First-principles data

With r²SCAN, we obtain for Re on Hf's site in monoclinic HfO2 (P21/c) (net spin 2 μB at charge +1 and 3 μB at charge 0) (remark: a lower electronic state was found; the host also self-traps holes; such energies were too low in their lab check) a vertical emission energy for radiative capture of a hole by the defect in charge state 0 of 1.04 eV and a vertical photoionisation energy for hole release from charge state +1 of 3.89 eV.
With HISS, we obtain for Be on C's site in 4H-SiC (P63mc) (on the quasi-cubic site of C, net spin 2 μB at charge +2 and 3 μB at charge +1, in a metastable form at charge +2) (remark: it has rearranged away from the named sites; one charge is never the lowest (negative U); such values missed their lab check) a vertical emission energy for recombination of a conduction band electron with the defect in charge state +2 of 1.28 eV and a vertical photoionisation energy for hole release from charge state +2 of 2.40 eV.